{"formula": "N_O + H near the interface of amorphous HfO2 on amorphous InGaZn4O7", "case": "z = 0.5 Å into amorphous InGaZn4O7, with z = 0 at interface 1", "xc": "r2SCAN", "remark": "one site in one model; a metastable level in HSE06; the glass itself may hold the carrier; the passivant doesn't stay bonded at the defect; its depth differs with its charge; the same calculation in HSE06 missed its lab check", "defect level (+2/+1) above EV of a-InGaZn4O7 [eV]": 0.97, "defect level (+1/0) above EV of a-InGaZn4O7 [eV]": 0.42}
{"formula": "O vacancy in the vicinity of the a-InGaZn4O7/a-Al2O3 interface", "case": "interface 1, depth 0.1 Å into a-Al2O3, CN(Al) = 2, CN(Zn) = 2", "xc": "TASK", "remark": "one site in one model; a metastable level in HSE06; not converged with the cell's size; the same calculation in HSE06 missed its lab check", "defect level (+1/0) above EV of a-InGaZn4O7 [eV]": 1.46}